Simulation summary

compound & symmetry & system & theory & remark & result \\
\hline
Al$_{4}$AuGaSc & P4/mmm, #123 & - & DFT-PBEsol & - & DOS near E$_{F}$ (about ±0.2 eV) 0.381 states/eV per atom \\
CNTa$_{2}$V$_{2}$ & P$\bar{3}$m1, #164 & - & r2SCAN+SOC & - & DOS near E$_{F}$ (about ±0.2 eV) 0.447 states/eV per atom \\
AlAsGaN & P222$_{1}$, #17 & ε$_{biax}$ = +2% in the (010) plane, all other strains zero & AM05 & doubtful: the average over energy may be far from the value at the Fermi level itself, and can even change the other way & DOS near E$_{F}$ (about ±0.2 eV) 0.174 states/eV per atom \\
IrNiSi$_{2}$ & Pmm2, #25 & - & DFT-HSE06 & - & DOS near E$_{F}$ (about ±0.2 eV) 0.210 states/eV per atom; average Fermi velocity 7.041 10⁵ m/s \\
Al$_{3}$Ir$_{2}$NiTi$_{3}$ & P$\bar{6}$2m, #189 & biaxially strained by +4.5% in the (0001) plane & DFT (LDA) & - & DOS near E$_{F}$ (about ±0.2 eV) 0.687 states/eV per atom; energy relative to the unstrained structure 55.16 meV atom⁻¹; ⟨σ$_{∥}$⟩ (tension positive) 12.88 GPa \\
Al$_{2}$Mo$_{5}$Rh & P$\bar{4}$m2, #115 & - & DFT-PBEsol & - & DOS near E$_{F}$ (about ±0.2 eV) 0.738 states/eV per atom; arithmetic mean of the Voigt and Reuss shear moduli 103.5 GPa; Young's modulus (Voigt–Reuss–Hill average) 270.8 GPa; C$_{11}$ 409.9 GPa; C$_{12}$ 155.4 GPa; C$_{13}$ 140.5 GPa \\
Hf$_{2}$Si$_{4}$TiW & Pmm2, #25 & - & DFT-PBEsol & - & DOS near E$_{F}$ (about ±0.2 eV) 0.552 states/eV per atom; arithmetic mean of the Voigt and Reuss shear moduli 69.81 GPa; Young's modulus (Voigt–Reuss–Hill average) 182.0 GPa; Hill-averaged Poisson ratio 0.304; longitudinal sound velocity v$_{l}$ (polycrystalline) 5.216 km/s; shear sound speed (polycrystalline) 2.769 km/s \\
Al$_{5}$Cu$_{4}$Ru & P4/mmm, #123 & - & optB88-vdW & - & DOS near E$_{F}$ (about ±0.2 eV) 0.210 states/eV per atom \\
InZn$_{3}$Zr$_{2}$ & Pmm2, #25 & - & DFT (LDA) & - & DOS near E$_{F}$ (about ±0.2 eV) 0.553 states/eV per atom \\
B$_{4}$W$_{3}$Zr & Pmm2, #25 & - & rev-vdW-DF2 & - & DOS near E$_{F}$ (about ±0.2 eV) 0.342 states/eV per atom \\
Mg$_{2}$Pb$_{3}$ & R$\bar{3}$m, #166 & shear strain of +2.4% between the [0001] and [11$\bar{2}$0] directions & rMS-RPBEl & - & DOS near E$_{F}$ (about ±0.2 eV) 0.481 states/eV per atom \\
CsCl-type CuPd & - & 16 GPa & DFT (LDA) & - & DOS near E$_{F}$ (about ±0.2 eV) 0.921 states/eV per atom; average Fermi velocity 3.332 10⁵ m/s \\